formula, space group, system, method, remark, result
ZnGa3ON3, P1, "N vacancy, site 1a at 0.15 0.33 0.44, in equilibrium with the phases into which the crystal would decompose", r2SCAN with HSE06 band edges, further charges may be stable, formation energy with Fermi level in mid gap 1.34 eV
cubic Ta3Ni20B6, "Fm-3m, no. 225", single copper impurity atom, DFT-r2SCAN, it replaces Ta, heat of solution at saturation -0.03 eV; change of volume -4.6 Å³ per solute atom
monoclinic NaMoSbO5, "P21/c, no. 14", "(110) surface, terminated by O over O, O, Mo and MoSbO, from the bulk band edges", DFT-HSE06, -, ionization energy 8.39 eV
monoclinic ordered Hf0.5Zr0.5O2, "Pc, no. 7", "La–Ga complex (LaZr–GaHf), an ordered alloy", DFT-HSE06, some electrons of Ga_Hf–La_Zr(-4) may be the host's own; the host may rearrange around Ga_Hf–La_Zr(-4); shallow levels aren't counted, lowest stable charge -4 e